DFT results

A neutral Sb vacancy in Ga2Al2P3Sb [P3m1] (32-atom cell) was studied in DFT-PBEsol (remark: doubtful: the moment doesn't fit the electron count, so bands are partly filled on this k-mesh), where its net spin magnetic moment per cell equals 0.806 Bohr magnetons and its highest spin magnetic moment among all atomic sites equals 0.101 Bohr magnetons.
A neutral Ge-on-Mo antisite defect in tetragonal GeMoO4 [I4_1md] (24-atom cell) was studied in HSE12, where its net spin magnetic moment per cell equals 6 Bohr magnetons and its highest spin magnetic moment among all atomic sites equals 1.313 Bohr magnetons.
Within DFT (LDA), W substituting for Nb in TiTaNb2Co8 [P-4m2] (1 in 4) (remark: doubtful) is found to have a net spin magnetic moment per cell of 0.009 Bohr magnetons.
Zr substituting for Ru in tetragonal Al2Ru [I4/mmm] (1 in 9) was studied in AM05 (remark: doubtful: the moment doesn't fit the electron count, so bands are partly filled on this k-mesh), where its net spin magnetic moment per cell equals 0.730 Bohr magnetons and its highest spin magnetic moment among all atomic sites equals 0.232 Bohr magnetons.
Within PBEsol+D3(BJ), Br substituting for O (2-fold site) in benitoite-type BaO9Si4 (1 in 18) is found to have a net spin magnetic moment per cell of 1 Bohr magnetons and a highest spin magnetic moment among all atomic sites of 0.452 Bohr magnetons.
Within DFT-PBEsol, Ce substituting for Nb in lithium niobite (LiNbO2) (1 in 8) (remark: doubtful) is found to have a net spin magnetic moment per cell of 0.814 Bohr magnetons and a highest spin magnetic moment among all atomic sites of 0.136 Bohr magnetons.
Within DFT-PBEsol, Pd substituting for Si in β-cristobalite O2Si [I-42d] (1 in 16) is found to have a net spin magnetic moment per cell of 2 Bohr magnetons and a highest spin magnetic moment among all atomic sites of 0.779 Bohr magnetons.
Hg substituting for Tl (site 1 of 2) in monoclinic ordered Cs0.5Rb0.5TlI2 [P2/m] (1 in 8) was studied in r2SCAN+rVV10, where its net spin magnetic moment per cell equals 1 Bohr magnetons and its highest spin magnetic moment among all atomic sites equals 0.447 Bohr magnetons.